First-principles data

crystal	space group	system	functional	result
AuNiSb2	P-3m1	-	r²SCAN	N(E) within ~0.2 eV of EF 0.397 states/eV per atom; average Fermi velocity 7.325 10⁵ m/s; polarization-averaged intraband plasma energy 6.040 eV; ab-plane unscreened plasma frequency 6.460 eV; c-axis Drude plasma frequency 5.099 eV; orientation-averaged ρλ product 11.99 10⁻¹⁶ Ω m²
KRbTl2O2	Cm	-0.8% biaxial strain in the (010) plane	HSE06	calculated minimum direct band gap 2.572 eV
CuPt-ordered InGaP2	R3m	-	LDA	total energy with respect to the P-4m2 structure 9.61 meV per atom
NbRh2Al	Fm-3m, #225	-	r²SCAN+rVV10	heat of formation -0.69 eV atom⁻¹
BaPt2As	I-42d, #122	under 1.5 GPa pressure	BEEF-vdW	volume per atom 28.2 Å³/atom
CsCu2BiCl6	R-3, #148	-	MVS	calculated energy band gap 2.61 eV
Mg3Cd	Fm-3m	-	r²SCAN	N(E) within ~0.2 eV of EF 0.360 states/eV per atom; average Fermi velocity 11.09 10⁵ m/s
MgZn3O4	R-3m, #166	under 8 GPa pressure	rigid-ion Morse (force field)	volume per atom 8.8 Å³/atom